{"formula": "monoclinic TaNbO4", "sg": "C2/m", "xc": "r2SCAN meta-GGA", "pressure coefficient of the band gap dE_g/dP [meV/GPa]": -6.2, "calculated volumetric deformation potential of the energy gap [eV]": 1.16, "calculated direct band gap deformation potential ∂Eg,dir/∂ln V [eV]": 0.62, "bulk modulus B [GPa]": 186}
{"formula": "monoclinic LiBa2ReN4", "sg": "P21/m", "xc": "r2SCAN meta-GGA", "pressure coefficient of the band gap dE_g/dP [meV/GPa]": 5.8, "calculated volumetric deformation potential of the energy gap [eV]": -0.37, "calculated direct band gap deformation potential ∂Eg,dir/∂ln V [eV]": -0.37, "bulk modulus B [GPa]": 62.9}
{"formula": "monoclinic C8H8B2F4", "sg": "P21/c", "xc": "r²SCAN+rVV10", "pressure coefficient of the band gap dE_g/dP [meV/GPa]": -49.5, "calculated volumetric deformation potential of the energy gap [eV]": 0.67, "calculated direct band gap deformation potential ∂Eg,dir/∂ln V [eV]": 0.67, "bulk modulus B [GPa]": 13.5}
{"formula": "monoclinic CsYP4O12", "sg": "P21/c", "xc": "r2SCAN meta-GGA", "pressure coefficient of the band gap dE_g/dP [meV/GPa]": 76.8, "calculated volumetric deformation potential of the energy gap [eV]": -4.75, "calculated direct band gap deformation potential ∂Eg,dir/∂ln V [eV]": -4.82, "bulk modulus B [GPa]": 61.8}
{"formula": "K3Re2NCl10", "sg": "I4/mmm", "xc": "r²SCAN+rVV10", "pressure coefficient of the band gap dE_g/dP [meV/GPa]": -51.8, "calculated volumetric deformation potential of the energy gap [eV]": 1.19, "calculated direct band gap deformation potential ∂Eg,dir/∂ln V [eV]": 1.15, "logarithmic derivative of the magnetic moment with respect to volume": 0.16, "bulk modulus B [GPa]": 22.9}
{"formula": "orthorhombic Rb2MnSiS4", "sg": "Fddd", "xc": "r²SCAN+rVV10", "pressure coefficient of the band gap dE_g/dP [meV/GPa]": -63.8, "calculated volumetric deformation potential of the energy gap [eV]": 1.19, "logarithmic derivative of the magnetic moment with respect to volume": 0.00, "bulk modulus B [GPa]": 18.7}
{"formula": "triclinic C16H16N2O4", "sg": "P-1", "xc": "r²SCAN+rVV10", "pressure coefficient of the band gap dE_g/dP [meV/GPa]": -118, "calculated volumetric deformation potential of the energy gap [eV]": 1.56, "calculated direct band gap deformation potential ∂Eg,dir/∂ln V [eV]": 0.95, "bulk modulus B [GPa]": 13.3}
{"formula": "CsThS2F", "sg": "P21/m", "xc": "r²SCAN+rVV10", "pressure coefficient of the band gap dE_g/dP [meV/GPa]": -47.1, "calculated volumetric deformation potential of the energy gap [eV]": 1.23, "calculated direct band gap deformation potential ∂Eg,dir/∂ln V [eV]": 1.20, "bulk modulus B [GPa]": 26.1}